Calculated properties

| formula | symmetry | case | theory | remark | result |
|---|---|---|---|---|---|
| AuCoSn2 | P3m1, #156 | +1.5% (0001) biaxial strain | PBEsol | - | energy relative to the unstrained cell 3.802 meV/atom; mean in-plane stress, positive in tension 2.426 GPa |
| ordered Ge0.75Si0.25 | C2/m, #12 | +1.6% biaxial strain parallel to (100), zero out-of-plane strain | Tersoff (force field) | without LO-TO splitting | highest zone-center phonon 461 cm⁻¹ |
| HfTaO4 | R-3m | -1% uniaxial strain along [0001] | PET-MAD-S 1.6 (machine-learned potential) | - | volume 10.4 Å³ per atom |
| ordered In0.5GaAl0.5O3 | Cm, #8 | +1.5% (001) biaxial strain | PBEsol | - | lattice constant a 12.70 Å; lattice constant b 3.159 Å; lattice constant c 5.824 Å; density 5.499 g/cm³; mean distance to the nearest neighbour 1.863 Å; shortest distance from In to its first shell of neighbours 2.091 Å |